First-principles data

Ba$_3$Sc$_2$S$_6$ [No. 139] by HSE06 → theoretical band gap 1.9 eV
SrYAuTe3 [Pnma] by HSE06 → theoretical band gap 1.3 eV
Pa2AsON [P3m1] by HSE06 → theoretical band gap 0.1 eV
Ag5NpBr12 [P-1] by r2SCAN+rVV10 → theoretical band gap 0.4 eV